Calculated properties

r²SCAN+rVV10//rev-vdW-DF2 run on sublimation Li2(hmds)2(C5H10O)2(s) → Li2(hmds)2(C5H10O)2(g) (C5H10O has SMILES C1CCOCC1), molecular solid, P21/c, 4 f.u. per primitive cell (remark: the same calculation in rev-vdW-DF2 missed its lab check on differences between like compounds) finished: electronic energy change on sublimation (no vibrational terms) = 153.0 kJ/mol, sublimation enthalpy at 298 K from the static energy with a −2RT correction = 148.1 kJ/mol
PBEsol on r²SCAN+rVV10 geometries run on freestanding anatase-phase (I41/amd) TiO2 nanosheet with (101) faces and 6 cation layers, 1 Y_Ti and 1 H_i in a bare 2×1 cell of 39 Å², dopants in the first cation layer (remark: not checked against measurements) finished: solution energy (taking up bixbyite Y2O3 and H2O and giving off rutile TiO2) = -0.029 eV per Y, dopant-induced shift in the vacuum-level step ΔE_vac (dopant side minus far side) = -1.45 eV
RPBE on r²SCAN geometries run on AlMo3 in Pm-3n, Ru_Al, rich limits from the elemental reference phases or the onset of spontaneous vacancy formation, neglecting secondary compound phases (remark: not checked against measurements) finished: defect formation energy of dissolved Ru, Mo-rich chemical potentials, bulk Ru reference = 0.60 eV, defect formation energy of dissolved Ru, Al-rich chemical potentials, bulk Ru reference = 1.53 eV
r²SCAN + defect scattering theory run on titanium trialuminide (Al3Ti) in I4/mmm, nearest-neighbor V_Al–O_i pair, vacancy on the 4d Al site, in a hole beside the vacant site, D022 structure (remark: not checked against measurements) finished: orientationally averaged specific residual resistivity (dilute limit) = 26.3 μΩ cm per at.%, a-axis residual resistivity per atomic percent in the dilute limit = 27.0 μΩ cm per at.%, out-of-plane (c-axis) residual resistivity per at.%, dilute limit = 24.9 μΩ cm per at.%
optB88-vdW//rev-vdW-DF2 run on HCOOH(a) → HCO(a) + OH(a) on Mo(321) precovered with 9.0 × 10¹⁴ CO/cm², supercell area of 1.11 nm² (remark: the same calculation in rev-vdW-DF2 missed its lab check on clean surfaces' barriers; the layer rearranges into a higher form than its reference, and a lower one may exist; the layer has a lower arrangement that the search missed; the barrier may be too high, as the path starts above the reactants' lowest state; the search may have missed a lower arrangement of the layer) finished: E_a of the reverse step, with the products adsorbed apart as the reference = 1.50 eV
r²SCAN run on α-quartz silicon dioxide in P3221, nearest-neighbor Li_i–C_O pair, total magnetic moment 1 μB for q = 0 and 0 μB for q = -1 (remark: from an extrapolated curve; such barriers missed their lab check, and real ones can be far lower) finished: classical hole-capture energy barrier from the crossing of the configuration-coordinate curves, initial charge -1 = 1.59 eV
HSE06-D3(BJ)//r²SCAN+rVV10 run on clean AlN(0001)-(2×2) surface with Al adatoms, reaction Al(CH3)3(g) → Al(CH3)2* + CH3* (dissociative adsorption; Al(CH3)2 goes to the Al rest atom and CH3 to the Al adatom) at an adatom and the nearest rest atom (bare Al and bare Al), cell area 1.00 nm² (remark: not checked against measurements) finished: binding energy of the reactant to the surface (negative if bound) = -2.39 eV
HSE06 run on cubic indium(III) oxide, Ag_In, most stable geometry for each charge state (remark: not checked against measurements) finished: relaxation volume in charge state +1 with the Fermi level at the valence band maximum = -2.2 Å3, relaxation volume in charge state +1 with the Fermi level at the conduction band minimum = 3.7 Å3
PBEsol + Kubo-Greenwood run on Nb3Al in Pm-3n, randomly placed Al atoms on Nb sites, 6.2 per 100 lattice sites, or 8% of the Nb sites, atoms at rest, averaged over directions finished: residual electrical resistivity = 74.3 μΩ·cm, ρ_res/c (c = defect concentration) = 12 μΩ cm per % of sites
PBEsol ΔSCF on HSE06 geometries run on SiO2/Si(001) (model 3), Si atom (bonded to 1 H at 1.48 Å and 3 Si at 2.32 to 2.33 Å; bonded to the added H; 2.1 Å into the Si from the interface) at a Si vacancy with added 2 H (charge -1; spin moment 1 μB; 3.4 Å into the Si from the interface) in a stack (remark: atoms' shifts narrowly missed their lab check; one small model of the interface; the frozen core made Si's shifts 12% too large in test molecules) finished: Si 2p binding-energy shift excluding final-state screening, vs. the same atom with no defect = -0.55 eV, ΔE_B^final(Si 2p), screening term only, vs. the same atom without the defect = 0.19 eV
r²SCAN+rVV10 run on bare Ir(111), band of the antisymmetric C-H stretch of CH3 bonded to C (2 modes per cell) at the reacting site after the step Ru(EtCp)2 → C14H17Ru* + H* (Ru(EtCp)2 dissociates at a C-H bond of an ethyl's CH3), 1.0 nm² cell (remark: such values missed their lab check in r2SCAN+rVV10; the product may have lower forms) finished: intensity-weighted mean harmonic frequency = 3068 cm⁻¹, anharmonic frequency (Morse estimate) = 2938 cm⁻¹, harmonic wavenumber after deuteration (H → D) = 2272 cm⁻¹
r²SCAN run on a-Ga-Zn-O (cation ratio Ga:Zn = 5:1), O atom (bonded to 2 Ga and 1 Zn; 2.69 Å from the defect) at an O vacancy with one H 2.2 Å away (charge -1; as H on metal; the missing O was bonded to 2 Ga and 1 Zn; the metals nearest to the vacant site are Ga at 1.4 Å, Ga at 1.6 Å, Zn at 2.4 Å, Ga at 2.7 Å and Zn at 3.1 Å) (remark: not checked against measurements; a learned potential made the glass; metals trap two of the electrons; without the cell's charged background, about 0.2 eV higher per unit of positive charge; with the core hole its sign may differ) finished: O 1s XPS binding energy shift (initial-state approximation) referenced to the mean of all O sites in the defect-free film = -0.34 eV, initial-state O 1s core-level binding energy shift relative to the same atom in the defect-free structure = -0.29 eV
r²SCAN run on a-In-Ga-O (cation ratio In:Ga = 3:1), In atom (bonded to 4 O; to 5 O without the defect; 2.33 Å from the defect) at an O vacancy (charge +2; the missing O was bonded to 3 In and 1 Ga; nearest metals Ga at 2.0 Å, In at 2.3 Å, In at 2.7 Å, In at 2.8 Å and In at 3.1 Å) (remark: not checked against measurements; a learned potential made the glass; without the cell's charged background, about 0.2 eV higher per unit of positive charge; with the core hole its sign may differ) finished: In 1s XPS binding energy shift (initial-state approximation) referenced to the mean of all In sites in the defect-free film = 0.46 eV, initial-state In 1s core-level binding energy shift relative to the same atom in the defect-free structure = 0.33 eV
r²SCAN on r²SCAN+rVV10 geometries run on bare CoSi2(111), ending in a Si-Co-Si trilayer, intact adsorbed ZrCp(NMe2)3, coverage 0.91 per nm² (remark: partly dissociated, with a bond stretched by over 18%) finished: Φ (with adsorbate) = 4.23 eV
r²SCAN run on clean Ge(100)-p(2×2) with buckled dimers, one impact of a neutral 50 eV Ar atom, normal incidence (polar angle 0°), aim point 0.1 Å from the centre of the widest inter-atomic gap at the top, impact parameters 1.88 Å to Ge 1.6 Å below the top and 0.26 Å to Ge 3.0 Å below the top, slab temperature 0 K (remark: not checked against measurements; not converged with the k-mesh; one trajectory, not a mean; too near zero to tell its sign) finished: post-impact energy of the relaxed slab and all species leaving it, kinetic energy excluded, with respect to the original slab and the isolated projectile = 0.36 eV
ωB97M-V/SMD//B3LYP-D4 run on the aqueous oxidation of the Si-H bond of SiH(GeH3)2-H (a cluster model of SiGe) by H2SO5, 3 further explicit waters, etchant at 1 mol/L, its parts already together, one-step oxidation (remark: this method missed its lab check; B3LYP-D4 and ωB97M-V disagree, so the saddle may be misplaced; probably too high, as this functional overestimates saddles with a long O-O bond) finished: gas-phase electronic contribution to the activation free energy at 25 °C = 119.9 kJ/mol, continuum solvation contribution to the Gibbs energy of activation at 25 °C = -20.6 kJ/mol, zero-point correction to the Gibbs free energy barrier at 25 °C = -8.7 kJ/mol, thermal correction to ΔH‡ at 25 °C (ZPE not included) = 2.9 kJ/mol, entropy term (-TΔS) of the free energy barrier at 25 °C = 45.9 kJ/mol
r²SCAN run on Al3GaP4 in P-43m, K_Al, chemically ordered alloy (remark: this charge state isn't settled) finished: net atomic charge of K from Bader analysis, defect charge state +1 = 0.75 e
optB88-vdW//rev-vdW-DF2 run on surface decomposition of SiHBr2* to SiBr2* + H* on the Si termination of Mo5Si3(110) (remark: the same calculation in rev-vdW-DF2 missed its lab check) finished: barrier height from the adsorbed reactant to the transition state = 0.69 eV
DD-PBE0 on HSE06 geometries run on carbon (C) in Fd-3m, Ga_C, charge 0, spin 1/2, about C3v symmetry, nucleus: C with 3 C at 1.50 to 1.52 Å and 1 Ga at 1.78 Å, 2.92 Å from the atom with the most spin, mean of 3 alike finished: carbon-13 contact hyperfine coupling = 1.48 MHz, dipolar part of the ¹³C hyperfine interaction, (A∥ − A_iso)/2 = 4.75 MHz, net spin within the atom's Voronoi cell = 0.034 electrons
r²SCAN run on rock-salt TiN in Fm-3m, Be on Ti's site (remark: not checked against measurements) finished: lowest principal elastic dipole moment (positive sign: defect expands the lattice) = -6.3 eV, middle principal value of the elastic dipole tensor P_ij (positive = expands the crystal) = -6.3 eV, maximum eigenvalue of the elastic dipole tensor P_ij (positive = expansive) = -2.4 eV
RPBE run on individual indium atom on otherwise adsorbate-free NiSi(010) (Pnma indexing, smallest lattice constant b) (remark: the same calculation in r2SCAN+rVV10 missed its lab check on barriers; probably depends on the cell's size; the thin slab distorts; the surface is metastable, as it has a lower form) finished: E_d (hopping, easiest direction) = 0.380 eV, E_d (hopping, second easiest direction) = 0.546 eV
optB88-vdW//rev-vdW-DF2 run on adsorbed O atom on CHC-precovered Rh(211), CHC precoverage 3.7 × 10¹⁴ cm⁻², supercell area of 1.07 nm² (remark: the same calculation in rev-vdW-DF2 missed its lab check on clean surfaces) finished: formation energy with H2O(g) and H2(g) as reference states = 0.38 eV, coverage-induced change in adsorption energy from the clean surface (positive if weaker) = 0.34 eV
PBEsol run on single In adatom at a close-packed step on vicinal Al(100) (remark: the same calculation in r2SCAN+rVV10 missed its lab check on metal adatoms) finished: adsorption energy at the base of the step, with respect to an isolated atom (negative means binding) = -2.948 eV
LAK with a full core hole on r²SCAN geometries run on non-crystalline In–Ga–Zn oxide with [In]:[Ga]:[Zn] = 1:1:4, O atom (neighbours Zn at 1.92 Å (which has 4 O), Zn at 1.97 Å (4 O), Zn at 2.03 Å (3 O), Zn at 2.04 Å (4 O); 3.44 Å from the defect) at an O vacancy (charge 0; the missing O was bonded to 4 Zn; nearest metals Zn at 1.6 Å, Zn at 1.9 Å, Zn at 1.9 Å, Zn at 3.0 Å and In at 3.6 Å), spectral broadening 1 eV, measured ZnO peak used as the energy calibration standard (remark: such values missed their lab check; a learned potential made the glass) finished: X-ray absorption onset E_onset at the O K edge (0.25 Mb criterion) = 531.94 eV, intensity-weighted mean energy of the O K-edge absorption (528–548 eV) = 538.28 eV, 1st peak energy in O K-XANES (of 2 peaks) = 535.8 eV, O K-edge XAS peak position (peak 2 of 2) = 545.4 eV
transition-state theory with Eckart tunneling on CCSD(T)//ωB97X-D3(BJ) run on vapor-phase ligand metathesis of WH(O)F3 with BH3 giving WH2(O)F2 and BH2F (remark: not checked against measurements; in ωB97M-V at 300 °C it's limited by collisions, so only an upper bound; overstated, as the saddle lies below the reactants; its basis overbinds saddles with such heavy atoms, so the barrier is probably too low) finished: log₁₀[k_∞(100 °C)/(cm³ molec⁻¹ s⁻¹)] = -9.2, log₁₀[k_∞(200 °C)/(cm³ molec⁻¹ s⁻¹)] = -9.2, log₁₀[k_∞(300 °C)/(cm³ molec⁻¹ s⁻¹)] = -9.2, log₁₀[k_∞(400 °C)/(cm³ molec⁻¹ s⁻¹)] = -9.2
r²SCAN ΔSCF on HSE06 geometries run on coherently strained Si0.5Ge0.5 on (001) silicon, Si atom (bonded to 4 Si at 2.34 to 2.35 Å; 2.6 Å from the defect's centre; 7.5 Å into the Si from the interface) at interstitial H (charge -1; 7.3 Å into the Si from the interface) in a stack (remark: atoms' shifts narrowly missed their lab check; one small model of the interface; the frozen core made Si's shifts 12% too large in test molecules) finished: E_B(Si 2p, with defect) − E_B(Si 2p, same atom without defect) = -0.49 eV
r²SCAN+rVV10//rev-vdW-DF2 run on the reaction CH3CCH* → CH2CCH* + H* on Al/Cu-terminated θ-CuAl2(101) (remark: the same calculation in rev-vdW-DF2 missed its lab check) finished: barrier height from the adsorbed reactant to the transition state = 1.59 eV, E_TS − E(gas-phase reactant) = -0.54 eV
RPBE run on PdSi in Pnma, off-center Cl on Pd's site (remark: not checked against measurements; a lower pair with a displaced host atom isn't counted; only metastable, as the same atoms are lower as a pair) finished: ΔE_f relative to the most stable Cl site (Pd-rich limit set by E_f = 0 for a native defect) = 2.19 eV, ΔE_f relative to the most stable Cl site (midpoint chemical potentials) = 0.84 eV
r²SCAN+rVV10 run on a shorted capacitor of tetragonal (P4mm) PbTiO3 (001) between Rh(001) electrodes, 16 cation planes thick, ending in TiO2 below and PbO above, fcc Rh strained to fit the film, abrupt single-domain model, polarized away from the top interface, planes counted from the interface that the polarization points away from (remark: not checked against measurements) finished: mean Bader charge per cation in cation plane 1 = 1.36 e, mean Bader charge per cation in cation plane 2 = 2.30 e, mean Bader charge per cation in cation plane 3 = 1.43 e, mean Bader charge per cation in cation plane 4 = 2.31 e, mean Bader charge per cation in cation plane 5 = 1.44 e, mean Bader charge per cation in cation plane 6 = 2.31 e
binary-encounter-Bethe (BEB) theory on G0W0 levels//ωB97X-D3(BJ) run on gaseous ZnEt(OMe), name: ethyl(methoxo)zinc (remark: not checked against measurements) finished: electron energy at which the ionization cross section peaks = 83 eV
HSE06 run on baddeleyite (zirconium dioxide), Tc_Zr, total magnetic moment 1 μB for q = -4 and 0 μB for q = -5 (remark: one charge is never the lowest (negative U); the host also self-traps holes; such values missed their lab check) finished: full width at half maximum of the emission band at 0 K for hole capture at charge -5 = 0.49 eV
B2GP-PLYP-D3(BJ)//ωB97X-D3(BJ) run on bond scission in a free Cr(CO)4(PH3) molecule to form Cr(CO)3(PH3) and CO (remark: not checked against measurements) finished: bond dissociation energy (BDE) at 0 K = 1.90 eV